LaAg2Sn2 in I4/mmm by r²SCAN+SOC → density of states within about 0.2 eV of the Fermi level 0.254 states/eV per atom
MgNiP in P4/nmm, (100) facet, 5.6 Å thin film by PBEsol → density of states within about 0.2 eV of the Fermi level 0.632 states/eV per atom